Computed values

At the hybrid DFT (HSE06) level, Sr2YWO6 (P21/c) shows a largest magnitude of the magnetisation integrated over one W-centred atomic sphere of 0.42 μ_B.